{"formula": "MnCu2Au6", "sg": "C2/m", "xc": "r2SCAN", "plasma energy ħω_p [eV]": 5.63, "Fermi-surface rms average of v_F [×10⁵ m/s]": 8.28, "resistivity–mean free path product (ρλ) [×10⁻¹⁶ Ω m²]": 13.6, "ω_p,min [eV]": 4.53, "ħω_p (max) [eV]": 6.19, "product of bulk resistivity and mean free path (ρ_0λ) along the optimal axis [×10⁻¹⁶ Ω m²]": 11.5}